First-principles data

DD-PBE0 on HSE06 geometries gives a Ni_Hf center in zircon-type hafnium orthosilicate (charge -2, spin 1, about C2v symmetry, nucleus: Ni with 6 O at 2.07 to 2.20 Å, part of the defect and with the most spin) (remark: transition-metal guests' couplings missed their lab check; the orbital term is left out, and may be large) an axial nickel-61 hyperfine coupling constant b (convention A∥ = a + 2b) of 4.94 MHz.